Task: estimate the r2SCAN result for a (10-11)-oriented surface of beta-AgBiSe2 (terminated by half a plane of Bi, with Se beneath).
Answer: out-of-plane displacement of outer bismuth atoms (positive away from the slab centre) -0.15 Å

Task: estimate the PBE0 result for a Hf–Na defect pair (Hf_Si–Na_i) in alpha-quartz SiO2 (space group P3_221, No. 154).
Answer: binding energy E_b (Hf_Si^0 + Na_i^1+ ⇌ (Hf_Si-Na_i)^1+, isolated defects minus complex) 0.21 eV

Q: What does r²SCAN+U give for a neutral vacancy on the O sublattice in O18 Sr1 V13 (space group P1, No. 1) (site 1a at 0.04 0.46 0.68, O-rich)?
A: The defect formation energy is 5.63 eV.

Task: estimate the r2SCAN result for a (001)-oriented surface of Co1 La1 Zn2 (space group Cmcm, No. 63) (Zn-terminated, with LaCo beneath).
Answer: E_vac − E_F 3.87 eV

Q: What does r2SCAN give for a (100)-oriented surface of Au3 Ca1 Ga1 (space group Pa-3, No. 205) (Au-terminated, with CaGa beneath)?
A: The E_vac − E_F is 3.69 eV.

Q: What does HSE06 give for Mg vacancy in BiMgVO5 (space group P21/c) (remark: further charges may be stable)?
A: The (3+/2+) triple donor level above the valence band is 0.64 eV, the (3+/2+) triple donor level below the conduction band is 3.76 eV, the (2+/2-) transition level above the valence band is 1.19 eV and the (2+/2-) transition level below the conduction band is 3.20 eV.

Q: What does HSE06 give for a Te-for-Bi substitution in Bi1 Ga1 Pt2 Zr2 (space group I-42d, No. 122) (remark: further charges may be stable)?
A: The (1+/0) donor level above the valence band is 1.22 eV and the (1+/0) donor level below the conduction band is 0.02 eV.

Q: What does r²SCAN+rVV10 give for Cl3 Cs1 Sc1 (space group P6_3/mmc, No. 194)?
A: The magnetization M is 0.04 Bohr magnetons per atom.

Task: estimate the HSE06 result for a statistically disordered mixed crystal of ScNb0.65Ta0.35O4 (space group P2/c, No. 13).
Answer: calculated E_gap 5.26 eV

Task: estimate the HSE06 result for a Mn-for-Tm substitution in perovskite LaTmO3 (remark: further charges may be stable; 4f levels left out).
Answer: (1+/0) donor level above the valence band 2.05 eV, (1+/0) donor level below the conduction band 4.40 eV, (0/1-) acceptor level above the valence band 2.71 eV, (0/1-) acceptor level below the conduction band 3.74 eV, (1-/2-) double acceptor level above the valence band 6.42 eV and (1-/2-) double acceptor level below the conduction band 0.03 eV

Q: What does r2SCAN give for a (100)-oriented surface of Cu1 Mg1 Sn1 (space group F-43m, No. 216) (Cu-terminated, with MgSn beneath)?
A: The E_vac − E_F is 3.95 eV.

Task: estimate the HSE06 result for a (100)-oriented surface of Ca1 Co1 F7 Sr1 (space group Pnma, No. 62) (F-terminated, with CaF4 beneath, from the bulk band edges).
Answer: electron affinity χ 5.41 eV

Q: What does HSE06 give for a statistically disordered mixed crystal of LuV0.75As0.25O4 (space group I4_1/amd, No. 141)?
A: The calculated E_gap is 4.72 eV.

Task: estimate the r2SCAN result for a (100)-oriented surface of Mn1 Ta4 W1 (space group P4/mmm, No. 123) (terminated by half a plane of Ta2W, with Ta2Mn beneath).
Answer: mean in-plane tensile surface stress 2.7 N/m

Q: What does r2SCAN give for As at infinite dilution in Al1 Co1 Mn2 (space group F-43m, No. 216) (remark: it replaces Al)?
A: The enthalpy of solution at saturation is 1.21 eV, the volume change ΔV is 0.4 Å³ per solute atom and the solute magnetic moment is 0.1 μ_B.

Q: What does r2SCAN give for chalcopyrite ZnGeAs2?
A: The convex hull distance ΔE_hull is 0.0 meV per atom, the cohesive energy of the solid is 3.00 eV per atom and the ρ is 5.30 g/cm3.
As measured, it has a density of 5.32 g/cm³ (chalcopyrite).

Task: estimate the HSE06 result for a vacancy on the N sublattice in C4H6N8S2 (space group P2_1/c, No. 14) (remark: further charges may be stable).
Answer: (0/1-) acceptor level above the valence band 4.09 eV and (0/1-) acceptor level below the conduction band 0.47 eV

Q: What does r²SCAN with HSE06 band edges give for a H interstitial defect in beta-MgMoO4 (space group C2/m, No. 12) (in the growth that favours it most)?
A: The energy of formation for net charge +1 with the electron chemical potential at the VBM is -2.19 eV, the energy of formation for net charge 0 with the electron chemical potential at the VBM is 1.44 eV and the energy of formation for net charge -1 with the electron chemical potential at the VBM is 6.18 eV.

Q: What does r2SCAN give for a (11-20)-oriented surface of O9 Si3 Sr1 Ti1 (space group P-6c2, No. 188) (O-terminated, with half a plane of Si2O6, Si and 2 O beneath)?
A: The out-of-plane displacement of outer oxygen atoms (positive away from the slab centre) is 0.96 Å.

Q: What does r2SCAN give for a (0001)-oriented surface of Ga2 Mg1 Pd2 Sc1 (space group P-3m1, No. 164) (terminated by half a plane of Mg, with PdGa beneath)?
A: The out-of-plane displacement of outer magnesium atoms (positive away from the slab centre) is -0.23 Å.

Task: estimate the r2SCAN result for a (210)-oriented surface of Au1 La1 (space group Pnma, No. 62) (Au-terminated, with La beneath).
Answer: out-of-plane displacement of outer gold atoms (positive away from the slab centre) -0.24 Å

Task: estimate the r²SCAN with HSE06 band edges result for a N-for-O substitution in thortveitite-type Zn2P2O7 (site 2c at 0 0 0.5).
Answer: ZPL energy for electron capture by the 0 charge state 4.10 eV, E_rel (e⁻ capture at q = 0) 1.43 eV, mean phonon energy of the q → q − 1 electron-capture transition with q = 0 89 meV, classical NMP barrier (e⁻ capture, initial charge state 0) 1.24 eV, peak emission energy E_em for electron capture at charge 0 (if radiative) 2.67 eV and photoluminescence linewidth at 300 K for recombination of a conduction-band electron with the defect in charge state 0 0.87 eV

Task: estimate the HSE06 result for a (001)-oriented surface of CsNaMoO4·2H2O (space group P2_12_12_1, No. 19) (O-terminated, with O and H beneath, from the bulk band edges).
Answer: ionization potential 8.11 eV

Q: What does PBE0 give for an Y–H defect pair (Y_Zr–H_i) in baddeleyite (ZrO2)?
A: The binding energy E_b (Y_Zr^0 + H_i^1+ ⇌ (Y_Zr-H_i)^1+, isolated defects minus complex) is 0.20 eV, the binding energy E_b (Y_Zr^1- + H_i^1+ ⇌ (Y_Zr-H_i)^0, isolated defects minus complex) is 0.34 eV and the binding energy E_b (Y_Zr^1- + H_i^1- ⇌ (Y_Zr-H_i)^2-, isolated defects minus complex) is -0.10 eV.

Q: What does HSE06 give for a (110)-oriented surface of ordered Mg0.25Cd0.25Zn0.5Se (space group I-42m, No. 121) (Zn2Se2-terminated, with MgCdSe2 beneath, from the bulk band edges)?
A: The electron affinity χ is 4.16 eV.

Task: estimate the r²SCAN+U result for Ba1 F4 Mn1 (space group Cmc2_1, No. 36).
Answer: enthalpy of formation -3.58 eV per atom

Task: estimate the HSE06 result for a vacancy on the Mg sublattice in Ba1 Bi1 F1 Mg1 (space group P4/nmm, No. 129) (remark: further charges may be stable).
Answer: (2+/0) transition level above the valence band 0.15 eV, (2+/0) transition level below the conduction band 1.35 eV, (0/2-) transition level above the valence band 0.37 eV and (0/2-) transition level below the conduction band 1.13 eV

Q: What does r²SCAN+rVV10 with HSE06 band edges give for Sn vacancy in BaZnSnS4 (space group Fdd2) (site 16b at 0.07 0.38 0.29) (remark: further charges may be stable)?
A: The full width at half maximum of the emission band at 300 K for hole capture at charge -2 is 0.51 eV.

Task: estimate the r²SCAN+rVV10 result for a (-111)-oriented surface of Ag1 B1 Se2 (space group P-1, No. 2) (Ag-terminated, with Se beneath).
Answer: out-of-plane displacement of outer silver atoms (positive away from the slab centre) -0.78 Å

Task: estimate the r2SCAN result for the (01-12) surface of Ba3CaRuO6 (space group R-3c) (ending in half a plane of BaCa over O).
Answer: sphere-integrated magnetic moment of the topmost ruthenium atoms 1.20 μ_B

Task: estimate the r²SCAN with HSE06 band edges result for a vacancy on the Ti sublattice in Ruddlesden-Popper Sr2TiO4 (space group I4/mmm, No. 139) (in the growth that favours it most).
Answer: energy of formation for net charge +3 with the electron chemical potential at the VBM 2.21 eV, energy of formation for net charge +2 with the electron chemical potential at the VBM 2.92 eV, energy of formation for net charge +1 with the electron chemical potential at the VBM 3.78 eV, energy of formation for net charge 0 with the electron chemical potential at the VBM 5.00 eV, energy of formation for net charge -1 with the electron chemical potential at the VBM 6.56 eV and energy of formation for net charge -2 with the electron chemical potential at the VBM 8.11 eV

Q: What does r²SCAN with HSE06 band edges give for N on S's site in Cu2HgSnSe3S (space group Cm) (in the growth that favours it most)?
A: The formation energy (E_F = E_g/2) is 3.07 eV.